Relaxed structures from a DFT study of C2H4 adsorbed on Si(111), with one Cl on each top Si atom

They can include metastable forms and reference structures, such as a clean host or a free molecule. Learned potentials proposed many of the starting structures, and made any amorphous part.

A slab (C2Cl9H13Si54), relaxed in r2SCAN+rVV10 with the first 27 atoms held:
78
Lattice="11.531 0 0 -5.7655 9.9862 0 0 0 32" pbc="T T F"
H 1.921 1.11 5
H 5.765 1.11 5
H 9.609 1.11 5
H 0 4.439 5
H 3.843 4.439 5
H 7.687 4.439 5
H -1.922 7.767 5
H 1.921 7.767 5
H 5.765 7.767 5
Si 1.922 1.11 6.495
Si 5.766 1.11 6.495
Si 9.609 1.11 6.495
Si 0 4.438 6.495
Si 3.844 4.438 6.495
Si 7.687 4.438 6.495
Si -1.922 7.767 6.495
Si 1.922 7.767 6.495
Si 5.766 7.767 6.495
Si 0 0 7.28
Si 3.844 0 7.28
Si 7.687 0 7.28
Si -1.922 3.329 7.28
Si 1.922 3.329 7.28
Si 5.766 3.329 7.28
Si -3.844 6.657 7.28
Si 0 6.657 7.28
Si 3.844 6.657 7.28
Si 0 -0.001 9.629
Si 3.844 0 9.629
Si 7.688 0 9.629
Si -1.921 3.328 9.629
Si 1.923 3.329 9.629
Si 5.766 3.329 9.629
Si -3.843 6.657 9.629
Si 0 6.657 9.629
Si 3.844 6.657 9.628
Si 0.002 2.218 10.415
Si 3.845 2.219 10.415
Si 7.688 2.219 10.415
Si -1.921 5.547 10.415
Si 1.923 5.547 10.415
Si 5.766 5.548 10.415
Si -3.842 8.876 10.415
Si 0.001 8.876 10.416
Si 3.844 8.876 10.415
Si 0.001 2.219 12.77
Si 3.846 2.219 12.77
Si 7.689 2.218 12.77
Si -1.92 5.547 12.77
Si 1.923 5.548 12.77
Si 5.765 5.548 12.77
Si -3.843 8.875 12.77
Si 0.001 8.876 12.771
Si 3.844 8.876 12.77
Si 1.924 1.108 13.537
Si 5.768 1.109 13.542
Si 9.611 1.108 13.541
Si 0.002 4.437 13.541
Si 3.844 4.438 13.542
Si 7.688 4.438 13.538
Si -1.92 7.766 13.542
Si 1.923 7.766 13.542
Si 5.767 7.767 13.542
Cl 1.934 1.103 15.601
Cl 5.772 1.109 15.604
Cl 9.614 1.111 15.603
Cl 0.001 4.432 15.603
Cl 3.842 4.436 15.603
Cl 7.681 4.441 15.602
Cl -1.919 7.762 15.604
Cl 1.924 7.765 15.603
Cl 5.767 7.769 15.603
H 0.101 2.144 17.732
H 9.505 3.374 17.758
C -0.376 2.431 18.662
C -1.523 3.095 18.676
H 0.131 2.15 19.578
H 9.529 3.384 19.604

A slab (C2Cl9H13Si54), relaxed in r2SCAN+rVV10 with the first 27 atoms held:
78
Lattice="11.531 0 0 -5.7655 9.9862 0 0 0 32" pbc="T T F"
H 1.921 1.11 5
H 5.765 1.11 5
H 9.609 1.11 5
H 0 4.439 5
H 3.843 4.439 5
H 7.687 4.439 5
H -1.922 7.767 5
H 1.921 7.767 5
H 5.765 7.767 5
Si 1.922 1.11 6.495
Si 5.766 1.11 6.495
Si 9.609 1.11 6.495
Si 0 4.438 6.495
Si 3.844 4.438 6.495
Si 7.687 4.438 6.495
Si -1.922 7.767 6.495
Si 1.922 7.767 6.495
Si 5.766 7.767 6.495
Si 0 0 7.28
Si 3.844 0 7.28
Si 7.687 0 7.28
Si -1.922 3.329 7.28
Si 1.922 3.329 7.28
Si 5.766 3.329 7.28
Si -3.844 6.657 7.28
Si 0 6.657 7.28
Si 3.844 6.657 7.28
Si 0 0.001 9.629
Si 3.844 0 9.629
Si 7.687 0.001 9.629
Si -1.922 3.329 9.629
Si 1.922 3.329 9.629
Si 5.767 3.329 9.629
Si -3.843 6.657 9.629
Si 0 6.658 9.629
Si 3.844 6.658 9.629
Si 0 2.219 10.416
Si 3.845 2.219 10.415
Si 7.689 2.219 10.417
Si -1.921 5.548 10.417
Si 1.923 5.548 10.416
Si 5.766 5.548 10.416
Si -3.843 8.876 10.413
Si 0.001 8.877 10.417
Si 3.844 8.877 10.415
Si 0.001 2.22 12.771
Si 3.845 2.22 12.77
Si 7.688 2.22 12.774
Si -1.921 5.55 12.773
Si 1.923 5.549 12.772
Si 5.766 5.548 12.771
Si -3.842 8.877 12.767
Si 0 8.877 12.772
Si 3.844 8.877 12.771
Si 1.924 1.11 13.539
Si 5.766 1.109 13.543
Si 9.612 1.109 13.543
Si 0.001 4.438 13.542
Si 3.845 4.438 13.542
Si 7.689 4.44 13.543
Si -1.921 7.768 13.544
Si 1.922 7.768 13.542
Si 5.767 7.768 13.537
Cl 1.929 1.097 15.599
Cl 5.765 1.109 15.605
Cl 9.615 1.107 15.606
Cl 0.002 4.438 15.605
Cl 3.845 4.436 15.604
Cl 7.69 4.444 15.607
Cl -1.933 7.779 15.605
Cl 1.922 7.767 15.605
Cl 5.769 7.769 15.6
H -5.309 9.613 18.163
H -4.162 7.433 18.272
C -4.33 9.505 18.614
C -3.713 8.334 18.672
H 1.889 0.42 19.012
H -2.731 8.229 19.12

A slab (C2Cl9H13Si54), relaxed in r2SCAN+rVV10 with the first 27 atoms held:
78
Lattice="11.531 0 0 -5.7655 9.9862 0 0 0 32" pbc="T T F"
H 1.921 1.11 5
H 5.765 1.11 5
H 9.609 1.11 5
H 0 4.439 5
H 3.843 4.439 5
H 7.687 4.439 5
H -1.922 7.767 5
H 1.921 7.767 5
H 5.765 7.767 5
Si 1.922 1.11 6.495
Si 5.766 1.11 6.495
Si 9.609 1.11 6.495
Si 0 4.438 6.495
Si 3.844 4.438 6.495
Si 7.687 4.438 6.495
Si -1.922 7.767 6.495
Si 1.922 7.767 6.495
Si 5.766 7.767 6.495
Si 0 0 7.28
Si 3.844 0 7.28
Si 7.687 0 7.28
Si -1.922 3.329 7.28
Si 1.922 3.329 7.28
Si 5.766 3.329 7.28
Si -3.844 6.657 7.28
Si 0 6.657 7.28
Si 3.844 6.657 7.28
Si 0.001 0 9.629
Si 3.845 -0.001 9.628
Si 7.688 0 9.629
Si -1.921 3.329 9.628
Si 1.923 3.328 9.628
Si 5.767 3.329 9.628
Si -3.843 6.658 9.628
Si 0.001 6.657 9.628
Si 3.845 6.657 9.628
Si 0.001 2.219 10.414
Si 3.846 2.218 10.413
Si 7.689 2.219 10.415
Si -1.921 5.548 10.414
Si 1.923 5.548 10.414
Si 5.767 5.548 10.415
Si -3.842 8.876 10.416
Si 0.002 8.876 10.415
Si 3.845 8.876 10.416
Si 0.003 2.218 12.769
Si 3.846 2.219 12.767
Si 7.689 2.219 12.771
Si -1.921 5.548 12.768
Si 1.925 5.547 12.768
Si 5.767 5.548 12.77
Si -3.842 8.877 12.771
Si 0.002 8.876 12.771
Si 3.845 8.876 12.772
Si 1.925 1.11 13.542
Si 5.767 1.109 13.541
Si 9.612 1.11 13.541
Si 0.002 4.438 13.535
Si 3.847 4.436 13.538
Si 7.689 4.438 13.54
Si -1.92 7.767 13.54
Si 1.924 7.765 13.541
Si 5.768 7.766 13.541
Cl 1.929 1.124 15.602
Cl 5.767 1.109 15.602
Cl 9.616 1.111 15.604
Cl -0.001 4.441 15.598
Cl 3.839 4.426 15.598
Cl 7.69 4.438 15.602
Cl -1.919 7.766 15.602
Cl 1.925 7.761 15.604
Cl 5.769 7.766 15.603
H 0.568 2.839 18.12
H 1.794 4.976 18.097
C 2.162 4.115 18.643
C 1.502 2.965 18.655
H 1.871 2.103 19.2
H 3.097 4.239 19.177
